{"compound": "aqueous cleavage of the Si-O bond of SiH(SiH3)2-OH (a cluster model of silicon) by water (helped by H3PO4)", "system": "associative attack at 1 molar etchant, with 3 more water molecules included explicitly", "method": "ωB97M-V/C-PCM//B3LYP-D4", "remark": "this method missed its lab check; in ωB97M-V/SMD it lies below a neighboring minimum, so is no barrier from that side", "relative Gibbs energy of TS2 (Si-O cleavage and H transfer, 25 °C, separated reactants = 0) [kJ/mol]": 58.3}
{"compound": "wet-etch step in which aqueous OH⁻ breaks the Si-N bond of the SiCN cluster model SiF3-NHCH3", "system": "associative attack at 1 molar etchant, with 3 more water molecules included explicitly", "method": "DLPNO-CCSD(T)/CBS//B3LYP-D4 plus ωB97M-V/SMD solvation", "remark": "this method missed its lab check; in ωB97M-V/SMD it lies below a neighboring minimum, so is no barrier from that side", "G_rel of the 2nd TS (2 H transfers, T = 25 °C, zero at isolated reactants) [kJ/mol]": 20.6}
{"compound": "the aqueous cleavage of the Ge-Si bond of Ge(SiH3)(OH)2-SiH3 (a cluster model of SiGe) by water", "system": "6 further explicit waters, in pure water, direct path with no adduct", "method": "ωB97M-V/SMD//B3LYP-D4", "remark": "this method missed its lab check; in ωB97M-V/SMD it lies below a neighboring minimum, so is no barrier from that side", "G_rel of the 2nd TS (2 H transfers, T = 25 °C, zero at isolated reactants) [kJ/mol]": 141.6}
{"compound": "Si-Cl bond cleavage in SiH(SiH3)2-Cl (cluster model of halogen-etched Si) by aqueous HF2⁻", "system": "associative attack at 1 molar etchant, with 3 more water molecules included explicitly", "method": "ωB97M-V/C-PCM//B3LYP-D4", "remark": "this method missed its lab check; no saddle was found, so a constrained structure stands in for it", "free energy of the second transition state (Si–Cl bond breaking) relative to the isolated reactants at 25 °C [kJ/mol]": -14.9}
{"compound": "cleavage of the Si-H bond of SiH(GeH3)2-H (a cluster model of SiGe) by OH⁻ with N(CH3)4⁺ in aqueous solution", "system": "3 extra explicit H2O, [preassociated etchant] = 1 M, associative mechanism", "method": "PBE0-D3(BJ)/SMD//B3LYP-D4", "remark": "this method missed its lab check; no saddle was found, so a constrained structure stands in for it", "free energy of the second transition state (Si–H bond breaking) relative to the isolated reactants at 25 °C [kJ/mol]": 67.1}
{"compound": "wet-etch step in which aqueous F⁻ breaks the Si-Ge bond of the SiGe cluster model SiH2(OH)-Ge(SiH3)3", "system": "associative attack at 1 molar etchant, with 3 more water molecules included explicitly", "method": "PBE0-D3(BJ)/SMD//B3LYP-D4", "remark": "this method missed its lab check; no saddle was found, so a constrained structure stands in for it; in ωB97M-V/SMD it lies below a neighboring minimum, so is no barrier from that side", "free energy of the second transition state (Si–Ge bond breaking) relative to the isolated reactants at 25 °C [kJ/mol]": 21.6}
{"compound": "water attack on cluster-modeled GaP (Ga(OH)2(H2O)-PH2) with Ga-P bond rupture in aqueous solution", "system": "hydrolytic cleavage in neat water with 6 additional explicit waters", "method": "LC-ωPBE-D3(BJ)/SMD//B3LYP-D4", "remark": "this method missed its lab check; in ωB97M-V/SMD it lies below a neighboring minimum, so is no barrier from that side; includes the metal's uptake of water; the metal may hold too few waters", "free energy of the second transition state (Ga–P bond breaking) relative to the isolated reactants at 25 °C [kJ/mol]": -8.0}
{"compound": "the aqueous cleavage of the Sn-O bond of Sn(OH)-OSnOH (a cluster model of SnO) by HF with H3O⁺", "system": "3 further explicit waters, etchant at 1 mol/L, its parts already together, a path on which the metal first binds the new group", "method": "ωB97M-V/C-PCM//B3LYP-D4", "remark": "this method missed its lab check; no saddle was found, so a constrained structure stands in for it; includes the metal's uptake of water; the metal may hold too few waters; forms with a further bridge, which can be much lower, were left out", "free energy of the second transition state (Sn–O bond breaking) relative to the isolated reactants at 25 °C [kJ/mol]": -137.2}
{"compound": "wet-etch step in which aqueous F⁻ breaks the V-O bond of the V2O5 cluster model VO(OH)2-OVO(OH)2", "system": "3 additional explicit waters, etchant concentration 1 mol/L, via initial coordination of the entering group to the metal", "method": "PBE0-D3(BJ)/SMD//B3LYP-D4", "remark": "this method missed its lab check; the vibrations don't confirm a saddle; includes the metal's uptake of water; the metal may hold too few waters; forms with a further bridge, which can be much lower, were left out", "free energy of the second transition state (V–O bond breaking) relative to the isolated reactants at 25 °C [kJ/mol]": 26.9}
{"compound": "the aqueous cleavage of the Si-O bond of Si(OH)F2-OSiH3 (a cluster model of SiO2) by HF", "system": "2 further explicit waters, etchant at 1 mol/L, associative path", "method": "ωB97M-V/SMD//B3LYP-D4", "remark": "this method missed its lab check; in ωB97M-V/SMD it lies below a neighboring minimum, so is no barrier from that side", "ΔG of TS2 vs. separated reactants (H transfer, 25 °C) [kJ/mol]": 24.9}
{"compound": "aqueous wet-etch step in which HF breaks the Si-Br bond of SiH2(SiH3)-Br (a cluster model for silicon previously etched with a halogen)", "system": "associative attack at 1 molar etchant, with 3 more water molecules included explicitly", "method": "DLPNO-CCSD(T)/CBS//B3LYP-D4 plus ωB97M-V/SMD solvation", "remark": "this method missed its lab check; no saddle was found, so a constrained structure stands in for it", "free energy of the second transition state (Si–Br bond breaking) relative to the isolated reactants at 25 °C [kJ/mol]": 10.7}
{"compound": "the aqueous cleavage of the In-P bond of InCl2(H2O)-PH2 (a cluster model of InP) by OH⁻", "system": "3 further explicit waters, etchant at 1 mol/L, hydrolysis", "method": "ωB97M-V/C-PCM//B3LYP-D4", "remark": "this method missed its lab check; in ωB97M-V/SMD it lies below a neighboring minimum, so is no barrier from that side; includes the metal's uptake of water; the metal may hold too few waters", "free energy of the second transition state (In–P bond breaking) relative to the isolated reactants at 25 °C [kJ/mol]": -40.8}